Within r²SCAN, tetragonal NbTiZr2N4 (I4/mmm, No. 139) is found to have a formation energy of -1.74 eV per atom.